Crystal  Symmetry  System  Method  Computed band-gap energy [eV]
Ga₃AlSb₂As₂  Amm2  -  mBJ  0.80
Mg₅SSeTe₃  R3m  -  r2SCAN  2.33
trigonal dilithium hexafluorozirconate  -  -  QSGW  13.08
TaNb₅N₆  P-6m2  -  r²SCAN+SOC  0.00
AgBS₂  I-42d  -  DD-RSH-CAM  3.41
Rb2I2Br3Cl  R3m  -  HSE06  2.79
Mg₂HfO₄  C2/m  -  HSE06  5.52
CsRbSbF₅  Amm2  biaxially strained by +1.6% in the (100) plane  HSE06  6.07
TaW5  P-1  -  HISS+SOC  0.00
BaGe2I6  R-3m  -  HISS  2.67
TiSi₂C₃  P3m1  external pressure of 5 GPa  evGW0@r²SCAN  1.79
TaMo₂AlB₈  P6/mmm  -  HSE06  0.00
Al3B2As5  Imm2  -  r²SCANh  1.38
RbNa₂SbSeS₃  Cm  using the CsNa₂SbSeS₃ cell parameters  r2SCAN  2.49
ScNb₂Mn₃  P4/mmm  external pressure of 4 GPa  HSE06  0.00
CaAs2S4  R-3m  -  PBEsol+D3  0.71